Calculated properties

| compound | symmetry | method | vacuum work function [eV] |
|---|---|---|---|
| ZrMoSi(001) surface | Pnma, no. 62 | r²SCAN | 4.09 |
| GdPdSi$_{3}$(11$\bar{2}$) surface | P2/m, no. 10 | r2SCAN+rVV10 | 4.20 |
| SrAu$_{2}$Sb$_{2}$(11$\bar{2}$) surface | P2$_{1}$/m, no. 11 | r2SCAN+rVV10 | 4.12 |
| Th$_{3}$In$_{2}$C(061) surface | Cmmm, no. 65 | r²SCAN | 3.18 |